1. amorphous indium gallium zinc oxide with an atomic ratio of In:Ga:Zn = 5:1:6, Zn atom (neighbours O at 1.94, 2.00 and 2.01 Å; H at 1.73 Å; nearest metal Zn at 2.99 Å; 1.73 Å from the defect) at an O vacancy holding two H (charge 0; as two H on metals; the missing O was bonded to 4 Zn; nearest metals Zn at 1.9 Å, Zn at 1.9 Å, Zn at 1.9 Å, Zn at 2.2 Å and Ga at 3.5 Å): r2SCAN ΔSCF (remark: not checked against measurements; a learned potential made the glass) core-level Zn 2p binding-energy shift (relative to its element's mean in the defect-free film) 0.25 eV
2. amorphous indium gallium zinc oxide with an atomic ratio of In:Ga:Zn = 1:4:1, Zn atom (with a share of the trapped electrons; neighbours O at 2.06, 2.16, 2.21, 2.22 and 2.41 Å; nearest metal Ga at 2.56 Å; 5.58 Å from the defect) at interstitial H (charge -1; as a hydroxyl; nearest metals Ga at 2.4 Å, Ga at 2.6 Å, Zn at 2.7 Å, Ga at 2.8 Å and In at 3.0 Å): LAK ΔSCF on r2SCAN geometries (remark: not checked against measurements; a learned potential made the glass; it may ionize in a larger cell; metals trap two of the electrons, and in HSE06 such forms are almost never as stable as charge +1; without the cell's charged background, about 0.2 eV higher per unit of positive charge) core-level Zn 2p binding-energy shift (relative to its element's mean in the defect-free film) -0.28 eV
3. a-In-Zn-O (cation ratio In:Zn = 5:1), Zn atom (neighbours O at 1.93, 1.99, 2.01 and 2.05 Å; nearest metal In at 3.07 Å), melt-quench model no. 7, without defects: HSE06 ΔSCF on r2SCAN geometries (remark: not checked against measurements; a learned potential made the glass) core-level Zn 2p binding-energy shift (relative to its element's mean in the defect-free film) 0.22 eV
4. amorphous indium gallium zinc oxide with an atomic ratio of In:Ga:Zn = 1:1:4, Zn atom (with a share of the trapped electrons; neighbours O at 1.95, 2.00 and 2.09 Å; nearest metal Zn at 2.59 Å; 4.69 Å from the defect) at interstitial H (charge -1; as a hydroxyl; nearest metals Zn at 2.3 Å, Zn at 2.5 Å, Zn at 2.5 Å, Zn at 2.6 Å and Ga at 2.9 Å): HSE06 ΔSCF on r2SCAN geometries (remark: not checked against measurements; a learned potential made the glass; it may ionize in a larger cell; metals trap two of the electrons, and in HSE06 such forms are almost never as stable as charge +1; includes a lasting rearrangement of the glass; without the cell's charged background, about 0.2 eV higher per unit of positive charge) core-level Zn 2p binding-energy shift (relative to its element's mean in the defect-free film) -0.34 eV
5. a-HfO₂/a-InGaZn₄O₇ stack, Zn atom (bonded to 3 O at 1.95 to 2.10 Å and 2 F at 2.07 to 2.17 Å; bonded to the added F; 1.1 Å into the amorphous InGaZn4O7 from the interface) at an O vacancy with added 2 F (charge 0; 1.3 Å into the amorphous InGaZn4O7 from the interface) in a stack: PBEsol ΔSCF on HSE06 geometries (remark: atoms' shifts narrowly missed their lab check; one small model of the interface) core-level Zn 2p binding-energy shift (relative to the same atom without the defect) 0.33 eV, initial-state part of the Zn 2p shift (relative to the same atom without the defect) 0.04 eV, final-state (screening) part of the Zn 2p shift (relative to the same atom without the defect) 0.29 eV
6. amorphous indium gallium zinc oxide with an atomic ratio of In:Ga:Zn = 2:1:3, Zn atom (neighbours O at 1.89, 1.91 and 1.99 Å; H at 1.81 Å; nearest metal Ga at 2.96 Å; 1.8 Å from the defect) at an O vacancy holding one H (charge +1; as H on metal; the missing O was bonded to 2 In and 2 Zn; nearest metals Zn at 2.0 Å, In at 2.1 Å, In at 2.4 Å, Zn at 2.5 Å and Zn at 3.5 Å): r2SCAN ΔSCF (remark: not checked against measurements; a learned potential made the glass; without the cell's charged background, about 0.2 eV higher per unit of positive charge) core-level Zn 2p binding-energy shift (relative to its element's mean in the defect-free film) 0.59 eV
7. a-InGaZnO₄ model prepared by cooling at 3 K/ps, Zn atom (neighbours O at 1.91, 1.96 and 2.11 Å; H at 1.56 Å; nearest metal Ga at 2.88 Å; 1.56 Å from the defect) at an O vacancy holding one H (charge -1; as H on metal; the missing O was bonded to 1 In, 1 Ga and 1 Zn; nearest metals Ga at 1.6 Å, In at 1.9 Å, Zn at 1.9 Å, Ga at 3.2 Å and In at 3.5 Å): LAK ΔSCF on r2SCAN geometries (remark: not checked against measurements; a learned potential made the glass; metals trap two of the electrons, and in HSE06 such forms are almost never as stable as charge +1; includes a lasting rearrangement of the glass; without the cell's charged background, about 0.2 eV higher per unit of positive charge) core-level Zn 2p binding-energy shift (relative to its element's mean in the defect-free film) -0.10 eV
8. amorphous indium gallium zinc oxide with an atomic ratio of In:Ga:Zn = 1:3:6, Zn atom (neighbours O at 1.90, 1.98, 2.03 and 2.04 Å; nearest metal Zn at 2.69 Å), melt-quench model no. 7, without defects: LAK ΔSCF on r2SCAN geometries (remark: not checked against measurements; a learned potential made the glass) core-level Zn 2p binding-energy shift (relative to its element's mean in the defect-free film) 0.45 eV